Simulation summary

aluminum nitride, complex formed by a Hf dopant on an Al site and a N monovacancy, charge 0, spin 1, about Cs symmetry, nucleus: N with 4 Al at 1.87 to 1.92 Å, 3.63 Å from the atom with the most spin, mean of 2 alike / r²SCAN on HSE06 geometries (remark: in a test radical the isotropic part was over 25% off the all-electron value) / isotropic ¹⁴N hyperfine coupling a 10.4 MHz / axial ¹⁴N hyperfine coupling b (A∥ = a + 2b) 1.31 MHz